First-principles data

Formula; Case; Functional; Remark; Result
OH-terminated amorphous SiO₂ (4.1 OH nm⁻²); "O atom (in a molecule with no bond to the surface; bonded to H and Si; accepting an H bond from O, donating an H bond to O) of intact adsorbed SiMe3(OH), coverage 0.69 per nm²"; HSE06 ΔSCF on r2SCAN+rVV10 geometries; "its lab check passed, but had no case like this; one small patch, and a learned potential made the glass; the surface is metastable, as it has a lower form"; "O 1s core-level binding energy (CLBE, from the surface's pre-adsorption vacuum level, aligned to one measured peak) 537.75 eV; O 1s binding energy shift relative to the substrate peak -0.42 eV"
amine-functionalized monoclinic HfO₂(001) bearing 3.8 bridging NH₂ and 3.8 bridging OH groups per square nanometer; "surface O atom (bonded to 2 Hf, and to B of the adsorbate; 0.2 Å below the adsorbate-free surface's top heavy atom) beside intact adsorbed BCl3, coverage 0.95 per nm²"; PBEsol ΔSCF on r2SCAN+rVV10 geometries; "its lab check passed, but had no case like this; the surface is metastable, as it has a lower form"; "O 1s core-level binding energy (CLBE, from the surface's pre-adsorption vacuum level, aligned to one measured peak) 535.80 eV; O 1s binding energy shift relative to the substrate peak 0.99 eV"
hydroxylated (0001) surface of α-Al₂O₃ with a bridging OH density of 15.3 nm⁻²; "surface O atom (bonded to H and 2 Al, and to Cr of the adsorbate; donating 2 H bonds to O; 0.2 Å above the adsorbate-free surface's top heavy atom) beside the adsorbed product of the step Cr(CO)6 → Cr(CO)5* + CO, coverage 0.73 per nm²"; HSE06 ΔSCF on r2SCAN+rVV10 geometries; "its lab check passed, but had no case like this; the product may have lower forms"; "O 1s core-level binding energy (CLBE, from the surface's pre-adsorption vacuum level, aligned to one measured peak) 535.67 eV; O 1s binding energy shift relative to the substrate peak 1.51 eV"
(0001)-oriented wurtzite-phase ZnO, surface-hydroxylated to 5.6 bridging OH groups/nm²; "surface O atom (bonded to H and Zn, and to Al of the adsorbate; donating an H bond to O; 0.7 Å above the adsorbate-free surface's top heavy atom) beside reacted AlMe3 (split into C2H6Al (on O) and CH3 (on Zn)), coverage 0.92 per nm²"; r2SCAN ΔSCF on r2SCAN+rVV10 geometries; "its lab check passed, but had no case like this; the slab has an unscreened polarization field; the slab's own field lowers the top's lines by roughly 0.2 eV against the substrate's; other products may be lower"; "O 1s core-level binding energy (CLBE, from the surface's pre-adsorption vacuum level, aligned to one measured peak) 534.52 eV; O 1s binding energy shift relative to the substrate peak 1.25 eV; ΔBE_initial(O 1s) vs. substrate peak -0.14 eV"